Calculated properties

binary-encounter-Bethe (BEB) theory on Hartree-Fock orbitals with an ωB97M-V threshold predicts that gaseous B(vinyl) (name: vinylboron) (remark: this method missed its lab check) has a maximum total ionisation cross section by electron impact of 7.00 Å². binary-encounter-Bethe (BEB) theory on G0W0 levels//ωB97X-D3(BJ) gives gaseous TaCl4(OH) (name: tetrachloro(hydroxo)tantalum) (remark: not checked against measurements) a maximum total ionisation cross section by electron impact of 19.6 Å² and a peak position of the electron-impact ionization cross section of 72 eV. binary-encounter-Bethe (BEB) theory on G0W0 levels//ωB97X-D3(BJ) gives gaseous Co(NMe2)2 (name: bis(dimethylamido)cobalt) (remark: not checked against measurements) a maximum total ionisation cross section by electron impact of 21.8 Å² and a peak position of the electron-impact ionization cross section of 78 eV. binary-encounter-Bethe (BEB) theory on G0W0 levels//ωB97X-D3(BJ) predicts that gaseous c-C4F8 (name: octafluorocyclobutane) (remark: this method missed its lab check) has a maximum total ionisation cross section by electron impact of 14.8 Å². binary-encounter-Bethe (BEB) theory on Hartree-Fock orbitals with an ωB97M-V threshold gives gaseous SiHCl2Br (name: bromodichlorosilane) (remark: this method missed its lab check) a maximum total ionisation cross section by electron impact of 12.6 Å². binary-encounter-Bethe (BEB) theory on G0W0 levels//ωB97X-D3(BJ) predicts that gaseous SO (name: sulfur monoxide) (remark: this method missed its lab check) has a maximum total ionisation cross section by electron impact of 4.68 Å². binary-encounter-Bethe (BEB) theory on G0W0 levels//ωB97X-D3(BJ) predicts that gaseous GeH3(OtBu) (name: (tert-butoxy)germane) (remark: this method missed its lab check) has a maximum total ionisation cross section by electron impact of 17.8 Å². binary-encounter-Bethe (BEB) theory on G0W0 levels//ωB97X-D3(BJ) gives gaseous CFCl2I (name: dichlorofluoroiodomethane) (remark: this method missed its lab check) a maximum total ionisation cross section by electron impact of 14.3 Å².